We ran DFT-HSE06 on the S-for-N substitution at a threefold N bonded to three Ga, close to the interface between Si3N4 and the polar faces of GaN (depth 1.0 Å in the GaN, N-polar (000-1) face against Si3N4, interface 2) (remark: one site in one model) and found that its net spin magnetic moment in charge state +2 is 0.00 μ_B, its shortest bond distance from the S atom, to a neighbouring N, charge state +2 is 1.746 Å and its intrinsic atomic orbital charge, S atom, q = +2 is 0.27 e.
When the etch step (*O)SiF3 + HBr(g) → *OH + SiBrF3(g) (HBr breaking the last Si-O back bond; once the site has reacted with 2 HF) on OH-terminated SiO2(101) (α-cristobalite, single silanols, 4.9 OH nm⁻²) (1.63 nm² slab model) is calculated with HSE06-D3(BJ)//r2SCAN+rVV10 with a ωB97M-V cluster correction (remark: r2SCAN+rVV10 missed its lab check on barriers; a higher saddle may lie on the way; the saddle covers only a later part of the step), the energy barrier from the adsorbed reactants to the transition state is 1.28 eV.